{"formula": "Hf2Zr2S5Se3", "sg": "No. 6", "case": "+4.5% shear strain between [100] and [010]", "xc": "LDA", "calculated energy gap [eV]": 0.27}
{"formula": "Ti4AuC2As", "sg": "No. 187", "xc": "PET-OMat-S (machine-learned potential)", "ΔH_f [eV atom⁻¹]": -0.81}
{"formula": "Ni4Cu5", "sg": "I4/mmm", "xc": "LDA", "remark": "doubtful: it includes the strain energy of another functional's geometry", "ΔH_f [eV atom⁻¹]": 0.03}
{"formula": "FePt3", "sg": "I4/mmm", "case": "+1.5% biaxial strain in the (001) plane, other dimensions held", "xc": "PBEsol+DMFT", "largest persistent d-electron local moment in the paramagnet [μB]": 2.819, "max. instantaneous d moment [μB]": 2.981}
{"formula": "RbCdInI4Br2", "sg": "C2", "xc": "vdW-DF2", "remark": "doubtful: it relaxed to a cell whose proportions differ from the given one's by over 8%", "calculated energy gap [eV]": 1.24}
{"formula": "Pd3Pt2Ni3", "sg": "No. 160", "xc": "r2SCAN", "V/N [Å³/atom]": 13.7}
{"formula": "NpNi2Pb2", "sg": "No. 139", "xc": "r2SCAN", "V/N [Å³/atom]": 21.6}
{"formula": "TiPdSi", "sg": "No. 62", "xc": "MACE-MPA-0 (machine-learned potential)", "ΔH_f [eV atom⁻¹]": -0.85}
{"formula": "BeHg4S5", "sg": "No. 160", "xc": "mBEEF", "calculated energy gap [eV]": 0.34}
{"formula": "YAu2InAl", "sg": "P4/nmm", "xc": "SevenNet-l3i5 (machine-learned potential)", "ΔH_f [eV atom⁻¹]": -0.58}
{"formula": "WFe3Ni4", "sg": "No. 139", "xc": "OFR2", "net magnetic moment μ [μB per atom]": 0.99}
{"formula": "Cd2CrAl3O8", "sg": "No. 166", "case": "+1.12% shear strain between [11-20] and [0001]", "xc": "PBEsol", "maximum local spin moment [μB]": 2.418, "strain energy [meV/atom]": 0.237, "shear stress σ_s [GPa]": 0.631}
{"formula": "Sn4SSe2Te", "sg": "R3m", "case": "on the lattice of Ge4SSe2Te", "xc": "r2SCAN", "calculated energy gap [eV]": 0.00}
{"formula": "Pt2Cu3", "sg": "I4/mmm", "xc": "optB88-vdW", "electronic DOS in a window of about ±0.2 eV centered on the Fermi energy [states/eV per atom]": 0.516}
{"formula": "C6H15N3O7", "sg": "No. 4", "case": "at 1.5 GPa", "xc": "HSE06+D3(BJ)", "remark": "without LO-TO splitting", "highest phonon wavenumber at q = 0 (without LO–TO splitting) [cm^-1]": 3479}
{"formula": "Bi3SbV4O16", "sg": "No. 3", "case": "-1.6% biaxial strain in the (100) plane", "xc": "HSE06", "calculated energy gap [eV]": 2.98}
{"formula": "CrZn3", "sg": "No. 139", "xc": "HSE06", "calculated energy gap [eV]": 0.00}
{"formula": "NiCr2TiO6", "sg": "R3", "xc": "PBEsol+DMFT", "largest persistent d-electron local moment in the paramagnet [μB]": 2.895, "max. instantaneous d moment [μB]": 3.045}
{"formula": "rosiaite-type lead metaantimonate", "xc": "PBEsol", "remark": "without LO-TO splitting", "highest phonon wavenumber at q = 0 (without LO–TO splitting) [cm^-1]": 640}
{"formula": "LaCsSeTe", "sg": "R3m", "xc": "TPSS", "V/N [Å³/atom]": 40.2}
{"formula": "Zr4S5Se2Te", "sg": "No. 156", "xc": "rVV10", "calculated energy gap [eV]": 0.00}
{"formula": "SrSnHf2O6", "sg": "No. 123", "xc": "rev-vdW-DF2", "remark": "doubtful", "directionally averaged hole effective mass (harmonic mean) [m₀]": 1.503}
{"formula": "Mn2Fe3Rh2Ni3", "sg": "No. 123", "xc": "HISS", "electronic DOS in a window of about ±0.2 eV centered on the Fermi energy [states/eV per atom]": 0.390, "spin polarization around the Fermi energy [%]": -44.83, "maximum local spin moment [μB]": 3.993}
{"formula": "VCrPt6", "sg": "P4/mmm", "xc": "SevenNet-l3i5 (machine-learned potential)", "V/N [Å³/atom]": 15.1}
{"formula": "ZrTiN2", "sg": "No. 12", "xc": "r2SCAN+D3(BJ)-ATM", "V/N [Å³/atom]": 10.7}
{"formula": "TiNBr (titanium nitride bromide)", "sg": "No. 166", "case": "+0.75% biaxial strain in the (0001) plane", "xc": "r2SCAN+D3(BJ)", "lattice parameter a [Å]": 3.457, "lattice constant c [Å]": 28.22, "ρ [g cm⁻³]": 4.836, "average distance from each atom to its closest neighbor [Å]": 2.245, "minimum first-shell coordination distance d_min of Br [Å]": 2.753, "distance from bromine to the furthest atom in its first coordination sphere [Å]": 3.022}
{"formula": "HfV3O8", "sg": "No. 12", "xc": "LDA", "electronic DOS in a window of about ±0.4 eV centered on the Fermi energy [states/eV per atom]": 0.595, "spin polarization around the Fermi energy [%]": 78.84, "maximum local spin moment [μB]": 0.988}
{"formula": "ZrIrNiSn", "sg": "R3m", "case": "+1.2% uniaxial strain along [11-20]", "xc": "LDA (VWN)", "electronic DOS in a window of about ±0.2 eV centered on the Fermi energy [states/eV per atom]": 0.767, "average v_F [10⁵ m/s]": 3.062}
{"formula": "TiVFeCo", "sg": "F-43m", "xc": "PBEsol", "net magnetic moment μ [μB per atom]": 0.42}
{"formula": "AuAgBr5", "sg": "No. 12", "case": "-0.8% biaxial strain in the (100) plane", "xc": "HSE06+D3(BJ)", "calculated energy gap [eV]": 0.00}
{"formula": "NbWMoS6", "sg": "No. 156", "case": "-3% uniaxial strain along [11-20]", "xc": "rev-vdW-DF2", "calculated energy gap [eV]": 0.00}
{"formula": "ScInAl2O6", "sg": "No. 8", "xc": "PBEsol", "Voigt–Reuss–Hill shear modulus [GPa]": 42.02, "Young's modulus (Voigt–Reuss–Hill average) [GPa]": 116.7, "Poisson's ratio from the Hill-averaged bulk and shear moduli": 0.388, "polycrystalline longitudinal sound velocity [km s⁻¹]": 6.895, "transverse acoustic velocity v_T in polycrystalline form [km s⁻¹]": 2.946}